Computed values

compound & space group & system & method & remark & result \\
\hline
an isolated pair of neutral Zr and Mo atoms & - & lowest electronic state found, relative to the separate atoms & scalar-relativistic CCSD(T) & not checked against measurements & two-body interaction energy at 1.1 Å separation 111.2 eV; two-body interaction energy at 1.2 Å separation 66.46 eV; two-body interaction energy at 1.3 Å separation 38.72 eV; two-body interaction energy at 1.4 Å separation 21.38 eV; two-body interaction energy at 1.5 Å separation 10.65 eV; two-body interaction energy at 1.6 Å separation 4.220 eV \\
amorphous SiO2 with 4.1 OH per nm² & - & reaction O-[C3H9Si]* + Ir(acac)3 → O-Ir(acac)2* + [C3H9Si]acac (Ir(acac)3 = tris(acetylacetonato)iridium) at a full inhibitor layer of (dimethylamino)trimethylsilane (bound by SiMe3(NMe2) + H* → SiC3H9* + C2H7N; 2.8 per nm²), 1.45 nm² cell & r2SCAN+rVV10 & not checked against measurements; from a constrained structure, not a true saddle; one patch of a glass that a learned potential made; the slab has a lower form & ΔE‡ relative to the separated reactants 4.16 eV \\
zinc-blende SiGe & F-43m & C on Si's site next to a vacancy of Si, an ordered alloy, charge -1, spin 1/2, about Cs symmetry, nucleus: Ge with 3 Si at 2.41 to 2.44 Å, with the most spin, mean of 2 alike & DD-PBE0 on HSE06 geometries & the ground state is unsure; may be spin-contaminated & spin-up minus spin-down electron count in the atom's Voronoi cell 0.218 electrons \\
Co guest atoms at the symmetric (11$\bar{2}$3)[1$\bar{1}$00] tilt boundary of hcp Ru & - & Ru-site substitution, solute areal density 1.21 nm⁻² & r2SCAN & the functionals differ on the solute's moment & magnetic moment of the Co impurity 1.76 μ_B \\
Hf(NH)Cl$_3$* dissociation to HfNCl$_3$* + H* on the HfN(100) surface exposing both Hf and N & - & - & RPBE//rev-vdW-DF2 & this method puts whole depositions too far uphill; the program warned about an electronic state & ΔE$_{rxn}$ (species adsorbed separately) 0.24 eV \\
boron interstitial in the subsurface region of Ta(110) & - & most stable subsurface site at depths of 2.15 to 4.3 Å, 1.6 B per nm² & r2SCAN+rVV10 on rescaled rev-vdW-DF2 geometries & the same calculation in rev-vdW-DF2 missed its lab check on pure metals & absorption energy of B relative to BH$_3$(g) − 3/2 H$_2$(g) (negative = exothermic) -1.04 eV; ΔE vs. B(ads) 0.19 eV \\
4H-SiC & P63mc & Hf on C's site, 4H polytype, hexagonal (h) C site, charge +2, Hf relaxed off the site, like an interstitial beside a vacancy, no free-carrier scattering, 1e20 defects/cm³, averaged over directions & r2SCAN + T-matrix and Boltzmann transport & this method missed its lab check on dopants that give free carriers & κ$_{lat}$ at 300 K with the defects modeled as pure mass disorder 135 W/(m K) \\
amorphous phase of In-Ga-Zn-O with 2:3:1 cation stoichiometry & - & O atom (neighbours Ga at 1.88 Å (which has 4 O), Ga at 2.09 Å (3 O), Zn at 2.12 Å (5 O), In at 2.16 Å (4 O); 2.49 Å from the defect) at an O vacancy (charge +1; the missing O was bonded to 1 In and 2 Ga; nearest metals Ga at 1.7 Å, In at 2.1 Å, Ga at 2.3 Å, Ga at 3.2 Å and Ga at 3.7 Å) & HSE06 on r2SCAN geometries & not checked against measurements; a learned potential made the glass; this form is never the stable one in HSE06 & A$_{iso}$(¹⁷O) -64.5 MHz; principal value of A(¹⁷O) with the smallest magnitude -56.7 MHz; ¹⁷O hyperfine coupling A$_{yy}$ (intermediate-magnitude principal value) -56.8 MHz; principal value of A(¹⁷O) with the largest magnitude -80.2 MHz \\